Crystal	Space group	Theory	Result
C14H8Br6	No. 2	r2SCAN+rVV10	hole mass (at 14° from [1−10]) 3.7 m_e; hole mass (at 15° from [110]) 11 m_e; hole mass (along c) 21 m_e
Ag3SrF6	No. 65	r2SCAN	hole mass (along a) 3.6 m_e; hole mass (along b) 13 m_e; hole mass (along c) 41 m_e
LiSbO2	No. 14	r2SCAN+rVV10	hole mass (along b) 2.4 m_e; hole mass (along a) 5.8 m_e; hole mass (along c) 12 m_e
Ba2Mg(BO3)2	R-3m	r2SCAN	hole mass (in the ab plane) 1.1 m_e; hole mass (along c) 7.0 m_e
Ba4H4ICl3	P4mm	r2SCAN+rVV10	hole mass (in the ab plane) 6.2 m_e; hole mass (along c) 0.91 m_e
(NH4)2HPO3·H2O	P21/c	r2SCAN+rVV10	hole mass (along a) 31 m_e; hole mass (along b) 36 m_e
Cu3Rb7O8	No. 1	r2SCAN	hole mass (at 4° from [011]) 17 m_e; hole mass (at 22° from [1−11]) 41 m_e
C8H8HoNO9	No. 2	r2SCAN+rVV10	hole mass (at 2° from a) 7.2 m_e; hole mass (at 11° from b) 30 m_e
Al2Sr5F16	No. 68	r2SCAN	hole mass (along c) 8.9 m_e; hole mass (along a) 13 m_e
TaTlK2Te4	No. 82	r2SCAN+rVV10	hole mass (in the ab plane) 3.3 m_e; hole mass (along c) 3.4 m_e
Np2Li3CsS6	No. 12	r2SCAN+rVV10	hole mass (along b) 0.84 m_e; hole mass (along a) 4.6 m_e; hole mass (normal to the ab plane) 47 m_e
C3H2CuN7	No. 14	r2SCAN+rVV10	hole mass (along c) 8.2 m_e; hole mass (along b) 16 m_e
Mg3Si9B36C	R3m	r2SCAN	hole mass (in the ab plane) 1.1 m_e; hole mass (along c) 0.75 m_e
SnCaB2S6	No. 148	r2SCAN	hole mass (in the ab plane) 0.77 m_e; hole mass (along c) 1.8 m_e
CsIClF	R3m	r2SCAN+rVV10	hole mass (in the ab plane) 2.7 m_e; hole mass (along c) 1.4 m_e
Mn2NbV3O12	P1	r2SCAN+U	hole mass (at 17° from a) 1.7 m_e; hole mass (at 19° from the normal to the ab plane) 11 m_e
PuAgBa2O6	No. 12	r2SCAN	hole mass (along b) 2.8 m_e; hole mass (at 8° from c) 3.5 m_e; hole mass (at 8° from the normal to the bc plane) 6.5 m_e
VCdCsCl6	No. 5	r2SCAN+U+rVV10	hole mass (at 4° from a) 7.3 m_e; hole mass (along b) 36 m_e; hole mass (at 4° from the normal to the ab plane) 45 m_e
Ga2(SeO3)3	P63/m	r2SCAN	hole mass (in the ab plane) 20 m_e; hole mass (along c) 6.8 m_e
K2ReCl6	P4/mnc	r2SCAN+rVV10	hole mass (in the ab plane) 1.4 m_e
C10H8ClN3O2Zn	P-1	r2SCAN+rVV10	hole mass (at 5° from b) 9.5 m_e; hole mass (at 16° from c) 19 m_e; hole mass (at 17° from the normal to the bc plane) 42 m_e
PdLaBr	No. 164	r2SCAN+rVV10	hole mass (in the ab plane) 1.4 m_e; hole mass (along c) 6.6 m_e
perovskite CuRbF3	No. 140	r2SCAN	hole mass (in the ab plane) 5.9 m_e; hole mass (along c) 5.3 m_e
MgTl3Rb3Cl8	No. 166	r2SCAN+rVV10	hole mass (in the ab plane) 2.8 m_e; hole mass (along c) 0.92 m_e
MoZrSc2O8	No. 65	r2SCAN	hole mass (along b) 1.8 m_e; hole mass (along c) 2.2 m_e; hole mass (along a) 2.5 m_e
CuCrO4	C2/c	r2SCAN	hole mass (at 2° from the normal to the ab plane) 1.7 m_e; hole mass (along b) 8.4 m_e; hole mass (at 2° from a) 14 m_e
Tl2NbOF5	I4mm	r2SCAN+rVV10	hole mass (in the ab plane) 0.72 m_e; hole mass (along c) 2.1 m_e
Sn2CrKCl8	No. 2	r2SCAN+U+rVV10	hole mass (at 5° from c) 1.8 m_e; hole mass (at 15° from the normal to the ac plane) 3.8 m_e; hole mass (at 22° from the normal to the bc plane) 12 m_e
Gd4Zr3O12	P1	r2SCAN	hole mass (at 15° from a) 6.4 m_e; hole mass (at 7° from the normal to the ac plane) 8.2 m_e; hole mass (at 5° from c) 17 m_e
InCdCsAs2	No. 12	r2SCAN+rVV10	hole mass (along b) 0.24 m_e; hole mass (at 3° from a) 3.2 m_e; hole mass (at 3° from the normal to the ab plane) 8.1 m_e
UBi2NaSe6	No. 146	r2SCAN+rVV10	hole mass (in the ab plane) 0.64 m_e; hole mass (along c) 0.79 m_e
PaLaCa2N4	No. 10	r2SCAN	hole mass (along c) 1.5 m_e; hole mass (along b) 5.9 m_e; hole mass (normal to the bc plane) 9.0 m_e